Simulation summary

* TaHfZr$_2$Ge$_4$ [Pmmm], (010) in-plane biaxial strain of +1%: GGA-PBE lattice constant a 3.934 Å, lattice constant b 4.934 Å, lattice constant c 7.759 Å, density 9.178 g/cm³, mean distance to the nearest neighbour 2.753 Å, shortest distance from Zr to its first shell of neighbours 2.752 Å
* Al$_6$Se$_7$ [P2$_1$/m], (100) in-plane biaxial strain of +2%: GGA-PBE lattice constant a 8.778 Å, lattice constant b 3.900 Å, lattice constant c 17.21 Å, density 4.094 g/cm³, mean distance to the nearest neighbour 2.555 Å, shortest distance from Se to its first shell of neighbours 2.475 Å